Simulation summary

PBE run on CsTlClI (P4mm), Se incorporated on the Cl sublattice, with 25% selenium finished: calculated widest band gap in the vicinity of the Fermi level = 1.971 eV, calculated HOMO-LUMO gap = 0.138 eV
HSE06 run on cubic trilithium antimonide finished: calculated widest band gap in the vicinity of the Fermi level = 1.294 eV, calculated HOMO-LUMO gap = 1.294 eV; vs experiment: band gap 1.25 eV (β)
SevenNet-l3i5 (machine-learned potential) run on Hf₂Ti₆C₅ (R-3m) finished: cell volume per atom = 13.1 Å3/atom
PBE run on NaBiZr₂O₆ (C2/m) finished: bulk elastic modulus = 47 GPa
PBE run on CdZn3S4 (P3m1) finished: cell parameter a = 3.920 Å, cell length c = 12.96 Å
r2SCAN run on (11-20) CsLuS₂ surface (R-3m), 4.0 Å thick film finished: ionization energy = 5.21 eV
HSE06@PBE run on Al2PAs (R3m), (11-20) surface, 17.7 Å film finished: electron affinity χ = 4.23 eV
rev-vdW-DF2 run on α-germanium(II) selenide (Pnma), two-dimensional crystal, 4-layer-thick film finished: cleaving energy = 0.49 J/m2
r2SCAN run on aluminum orthoniobate (Cmc2₁) finished: formation energy from the elements = -2.86 eV per atom
PBEsol+D3(BJ) run on H₄MgCdO₄ (C2/m) finished: cell volume per atom = 8.4 Å3/atom
r2SCAN+SOC run on GeSiCSn (Pm), neutral Si-site vacancy (next to 4 Ge), 24-atom cell, μi = μi(pure element) (remark: doubtful: it includes the strain energy of another functional's geometry) finished: E_form = 0.65 eV
PBEsol run on ordered AlSb₀.₇₅As₀.₂₅ (P-43m), neutral As self-interstitial, 32-atom cell, μi = μi(pure element) finished: E_form = 2.15 eV
PBE+D3(BJ) run on W3MoTe8 (Pm) finished: density of states within about 0.4 eV of the Fermi energy = 0.309 states/eV per atom
r2SCAN run on ScCu₂InO₄ (P-3m1), biaxially strained by -1% in the (0001) plane finished: calculated widest band gap in the vicinity of the Fermi level = 1.061 eV, calculated HOMO-LUMO gap = 1.061 eV
MACE-MPA-0+D3(BJ) (machine-learned potential) run on 3C-carborundum (F-43m) finished: bulk elastic modulus = 222 GPa; vs experiment: bulk modulus 225 GPa (cubic)
PBEsol run on Zn₃PbSi₂Cl₁₈, two-dimensional crystal finished: electron affinity χ = 6.09 eV
MS2 run on wurtzite MgO (P63mc), (10-10) surface, 5.7 Å film finished: electron affinity χ = 2.45 eV; vs experiment: MgO (Fm-3m): electron affinity 1 eV
r2SCAN run on (10-10) 6H-zinc monosulfide surface, 7.8 Å thick film finished: specific surface energy = 0.89 J/m2
PBEsol run on Mg3As2 (P42/nmc) finished: cell parameter a = 8.729 Å, cell length c = 12.43 Å
PBEsol run on Ti2CN (R-3m), (11-20) surface, 4.5 Å film finished: specific surface energy = 3.64 J/m2
PBEsol run on Si₃CGe₂ (P3m1), neutral Ge-on-Si antisite (next to 1 C), 24-atom cell, μi = μi(pure element) finished: E_form = 0.46 eV
MEAM (force field) run on W (Im-3m), (111) surface, 14.6 Å film finished: specific surface energy = 4.00 J/m2; vs experiment: W (Im-3m): mean surface energy 2.8 J/m² (solid-vapor surface)
LDA run on Si₃GeSn₂ (P3m1), neutral Si self-interstitial, 24-atom cell, μi = μi(pure element) (remark: doubtful: it includes the strain energy of another functional's geometry) finished: E_form = 2.11 eV
BLYP+D3(BJ) run on (010) RbTlTe surface (Pnma), 5.1 Å thick film finished: ionization energy = 2.24 eV